Compound; Space group; Functional; B_0 [GPa]
orthorhombic La4Zn3Cu; Pmm2; PET-OMat-S (machine-learned potential); 39
monoclinic WMo10; C2/m; PET-OMat-S (machine-learned potential); 251
Ni5Cu3; R-3m; EAM (force field); 160
tetragonal Ti5Mo4Fe; P4/mmm; SevenNet-l3i5 (machine-learned potential); 205